First-principles data

According to r2SCAN meta-GGA, silver iron iodide (AgFeI4) (#82) (remark: not the ground state) has a largest spin moment on one atom of 3.703 μB. According to HSE06+D3(BJ), tantalum vanadium cadmium bromide (TaVCdBr6) (#8) has a largest spin moment on one atom of 2.294 μB. According to r2SCAN meta-GGA, a Ti substitutional on vanadium (Ti_V) in vanadium ruthenium silicide (VRu2Si) (#123) (1 in 8) has a largest spin moment on one atom of 1.182 μB. According to AK13, vanadium tantalum oxide (VTaO4) (#109) has a largest spin moment on one atom of 1.957 μB. At the WC level, sodium nickel gallium fluoride (Na2NiGaF7) (#74) (remark: not the ground state) shows a largest spin moment on one atom of 1.668 μB. According to LAK, potassium manganese hydride (K2MnH6) (#225) has a largest spin moment on one atom of 3.190 μB. According to r2SCAN+rVV10, a (100)-oriented surface of lanthanum cobalt nickel phosphide (LaCoNiP2) (#119) (5.7 Å film) (remark: doubtful) has a largest spin moment on one atom of 0.378 μB. At the r2SCAN meta-GGA level, N substituting for S (site 2 of 4) in SrB2S4 (Cc) (1 in 24) (remark: doubtful: a control may not isolate what it is meant to, or may not be quite as described) shows a largest spin moment on one atom of 0.423 μB.